| crystal | symmetry | system | method | result |
|---|---|---|---|---|
| Ba$_2$O$_6$SbTa | Fm$\bar{3}$m | - | r2SCAN+rVV10, calibrated | antimony-121 chemical isomer shift -11.84 mm/s |
| Cu$_2$P$_2$Th | P$\bar{3}$m1 | temperature: 300 | Boltzmann equation in PET-MAD, on a structure that the potential relaxed and DFT didn't | off-diagonal share of the lattice thermal conductivity at 300 K in an MLIP-based BTE calculation 3 %; fraction of the scattering of heat-carrying phonons arising from four-phonon (4ph) processes at 300 K in a Boltzmann transport calculation with a machine learning interatomic potential (MLIP) 19 %; mean free path above which phonons carry half of the heat at 300 K (Boltzmann transport, machine-learned potential) 20.4 nm |